Cs3Si3P5 (space group Pmm2)
functional: HSEsol
E_f: -0.37 eV/atom

NiCl2 (space group R-3m)
functional: HSE06 hybrid DFT
theoretical minimum direct energy gap: 4.37 eV
ρ_calc: 3.07 g/cm³
observed: band gap 4.7 eV, density 3.51 g/cm³ (hexagonal)

NaCr2S4 (space group C2/m)
functional: DFT (PBE)
magnetic moment: 0.00 Bohr magnetons per atom

BaMn2O3 (space group Immm), double counting: following, kelvin: 600
functional: PBEsol+DMFT at 600 K, paramagnetic
E_g (DMFT, paramagnetic): 2.7 eV
largest dynamically screened local magnetic moment along a single axis in the paramagnetic phase (DMFT): 4.8 μB
max. local √⟨m_z²⟩ (DMFT): 4.82 μB

RaSrHf2O6 (space group Imm2), start: r²SCAN
functional: GW (G₀W₀@r2SCAN)
theoretical band-gap energy: 6.03 eV

Co2O3 (cobalt(III) oxide) (space group R-3c), no spin
functional: r2SCAN+rVV10
E_f: -1.39 eV/atom

Lu2ZnZrO6 (space group P21/c)
functional: HSE06 hybrid DFT
theoretical band-gap energy: 5.77 eV

MnTcO3 (space group R-3)
functional: DFT (PBE)
self-consistent PBE anisotropy field: 11.5 T
κ (magnetic hardness, SCF, GGA-PBE): 3.74
theoretical maximum energy product (self-consistent PBE): 34 kJ/m³
magnetization μ_0M (PBE): 0.41 T

LiPO2F2 (lithium difluorophosphate) (space group P-421m)
functional: r2SCAN meta-GGA
volume: 13.2 Å³ per atom

antiperovskite Sm3TlC
functional: the free ion's multiplets
effective paramagnetic moment μ_eff of the isolated f-electron ion at room temperature: 1.6 μB

PtSi4P2 (space group C2/m)
functional: HSE06 hybrid DFT
E_f: -0.23 eV/atom

V2MoO8 (space group P21/m)
functional: r2SCAN+rVV10
ρ_calc: 3.81 g/cm³
formation energy with respect to competing phases: 27 meV per atom
cohesive energy of the solid: 5.84 eV/atom

Li2CoSnS4 (space group Pc)
functional: r2SCAN meta-GGA
current spin polarization P (maximized over direction): 0.0 %
max. AM spin splitting: 0.00 eV
avg. altermagnetic splitting ΔE_avg: 0.000 eV
stabilization energy of the best altermagnetic state over the best non-altermagnetic state: -1.4 meV per magnetic atom

Ag2ReI6 (space group P-62m)
functional: r2SCAN+rVV10
maximum local magnetic moment: 1.90 μB
spontaneous magnetization: 0.00 T
energy of the lowest non-ferromagnetic order relative to the ferromagnetic state: -13 meV per magnetic atom

CoMo2S4 (space group C2/m)
functional: r2SCAN meta-GGA
ρ_calc: 5.69 g/cm³
formation energy with respect to competing phases: 94 meV per atom
cohesive energy of the solid: 4.72 eV/atom
DOS at the Fermi level: 0.47 per eV per atom

AgMnSbBr6 (space group Pnn2)
functional: r2SCAN+U
maximum local magnetic moment: 4.56 μB
spontaneous magnetization: 0.00 T
energy of the lowest non-ferromagnetic order relative to the ferromagnetic state: -2 meV per magnetic atom